DFT results

Compound, Space group, Case, Method, Result, measured
Pd3CoPtNi5, Pm, -, PBEsol, D_calc 11.73 g/cm3; mean distance to the closest neighbouring atom 2.514 angstrom; cell parameter a 6.344 angstrom; unit cell dimension b 2.635 angstrom; c-axis length 7.550 angstrom; conventional-cell β 103.5 degrees, -
Sr3PtAl2InSi2, Amm2, -, r²SCAN, D_calc 5.422 g/cm3; mean distance to the closest neighbouring atom 2.890 angstrom; cell parameter a 4.563 angstrom; unit cell dimension b 12.40 angstrom; c-axis length 7.390 angstrom; ⟨d⟩ from the Si site to its 9 NNs 3.059 angstrom, -
NbFe2Al, P4/mmm, -, r²SCAN, D_calc 7.487 g/cm3; mean distance to the closest neighbouring atom 2.553 angstrom; cell parameter a 2.977 angstrom; c-axis length 5.797 angstrom; ⟨d⟩ from the Nb site to its 8 NNs 2.561 angstrom, -
ordered Ba0.5Ca0.5HgBi2, Imma, -, PBEsol, D_calc 9.975 g/cm3; mean distance to the closest neighbouring atom 3.200 angstrom; cell parameter a 6.875 angstrom; unit cell dimension b 6.885 angstrom; c-axis length 19.90 angstrom; ⟨d⟩ from the Hg site to its 12 NNs 3.334 angstrom, -
SnCd3SSe3, I4mm, -, r²SCAN, D_calc 6.438 g/cm3; mean distance to the closest neighbouring atom 2.787 angstrom; cell parameter a 5.746 angstrom; c-axis length 11.32 angstrom; ⟨d⟩ from the Cd site to its 6 NNs 2.852 angstrom, -
BeO, Fm-3m, -, r²SCAN, D_calc 3.489 g/cm3; mean distance to the closest neighbouring atom 1.812 angstrom; cell parameter a 3.624 angstrom; ⟨d⟩ from the Be site to its 6 NNs 1.812 angstrom, BeO (P63mc): density = 3.025 g/cm³ (given as specific gravity)
Sr2Pd4Si3, I-4m2, -, r²SCAN, D_calc 6.297 g/cm3; mean distance to the closest neighbouring atom 2.613 angstrom; cell parameter a 4.346 angstrom; c-axis length 19.13 angstrom; avg. 1NN shell distance (Pd site) 2.481 angstrom, -
TaAu5, Cmmm, -, r²SCAN, D_calc 18.37 g/cm3; mean distance to the closest neighbouring atom 2.788 angstrom; cell parameter a 4.409 angstrom; unit cell dimension b 11.97 angstrom; c-axis length 3.993 angstrom; ⟨d⟩ from the Au site to its 12 NNs 2.928 angstrom, -
BeZnTe2, Cm, -, PBEsol, D_calc 5.500 g/cm3; mean distance to the closest neighbouring atom 2.485 angstrom, -
CaSiCl6, Fm-3m, -, HSE06, D_calc 1.925 g/cm3; mean distance to the closest neighbouring atom 2.274 angstrom; cell parameter a 9.896 angstrom; ⟨d⟩ from the Ca site to its 6 NNs 2.741 angstrom, -
PbCdTe2, P3m1, -, r²SCAN, D_calc 5.839 g/cm3; mean distance to the closest neighbouring atom 2.911 angstrom; cell parameter a 4.631 angstrom; c-axis length 8.802 angstrom; avg. 1NN shell distance (Te site) 2.946 angstrom, -
WSeTe, P6_3mc, -, r2SCAN+D3(BJ), D_calc 9.465 g/cm3; mean distance to the closest neighbouring atom 2.601 angstrom; cell parameter a 3.414 angstrom; c-axis length 13.57 angstrom; ⟨d⟩ from the W site to its 6 NNs 2.628 angstrom, -
Ti4TaCrB4, P3m1, -, PBEsol, D_calc 6.002 g/cm3; mean distance to the closest neighbouring atom 2.149 angstrom; cell parameter a 3.126 angstrom; c-axis length 15.29 angstrom; ⟨d⟩ from the B site to its 6 NNs 2.189 angstrom, -
ScZrNO2, I2_12_12_1, -, HSE06, D_calc 4.866 g/cm3; mean distance to the closest neighbouring atom 2.067 angstrom; cell parameter a 5.367 angstrom; unit cell dimension b 5.708 angstrom; c-axis length 8.118 angstrom; ⟨d⟩ from the Zr site to its 6 NNs 2.141 angstrom, -
YNi2O6, P-31m, -, r²SCAN, D_calc 5.129 g/cm3; mean distance to the closest neighbouring atom 1.889 angstrom; cell parameter a 4.810 angstrom; c-axis length 4.883 angstrom; ⟨d⟩ from the Ni site to its 6 NNs 1.841 angstrom, -
Sc2PtAl4Pb2, I4/mmm, -, r²SCAN, D_calc 7.311 g/cm3; mean distance to the closest neighbouring atom 2.723 angstrom; cell parameter a 4.327 angstrom; c-axis length 19.59 angstrom; ⟨d⟩ from the Pb site to its 9 NNs 3.031 angstrom, -
Ba2SH2, I4/mmm, -, r²SCAN, D_calc 4.487 g/cm3; mean distance to the closest neighbouring atom 2.775 angstrom; cell parameter a 4.080 angstrom; c-axis length 13.72 angstrom; ⟨d⟩ from the Ba site to its 4 NNs 2.620 angstrom, -
AgAu4PdSn2, Pmm2, -, PBEsol, D_calc 14.29 g/cm3; mean distance to the closest neighbouring atom 2.837 angstrom; cell parameter a 4.512 angstrom; unit cell dimension b 6.348 angstrom; c-axis length 5.028 angstrom; ⟨d⟩ from the Pd site to its 12 NNs 2.934 angstrom, -
BaAgSn6, P4/mmm, -, r²SCAN, D_calc 6.524 g/cm3; mean distance to the closest neighbouring atom 3.096 angstrom; cell parameter a 4.841 angstrom; c-axis length 10.40 angstrom; ⟨d⟩ from the Sn site to its 5 NNs 3.099 angstrom, -
BeHgCuSe3, Imm2, -, r²SCAN, D_calc 6.485 g/cm3; mean distance to the closest neighbouring atom 2.363 angstrom; cell parameter a 3.801 angstrom; unit cell dimension b 3.846 angstrom; c-axis length 17.86 angstrom, -
ordered Cd0.2Hg0.4Zn0.4Se, R3m, "R3m chemical order, 12% hetero-pairs", r²SCAN, D_calc 6.479 g/cm3; mean distance to the closest neighbouring atom 2.545 angstrom; cell parameter a 4.209 angstrom; c-axis length 104.2 angstrom, -
CsBaH3, Pm-3m, -, r²SCAN, D_calc 3.257 g/cm3; mean distance to the closest neighbouring atom 2.807 angstrom; cell parameter a 5.184 angstrom; ⟨d⟩ from the Ba site to its 6 NNs 2.592 angstrom, -
TiMoTaSe6, P3m1, -, r2SCAN+rVV10, D_calc 6.868 g/cm3; mean distance to the closest neighbouring atom 2.560 angstrom; cell parameter a 3.458 angstrom; c-axis length 18.64 angstrom; ⟨d⟩ from the Mo site to its 6 NNs 2.562 angstrom, -
SbTe, Fm-3m, -, r²SCAN, D_calc 6.627 g/cm3; mean distance to the closest neighbouring atom 3.149 angstrom; cell parameter a 6.299 angstrom; ⟨d⟩ from the Sb site to its 6 NNs 3.149 angstrom, -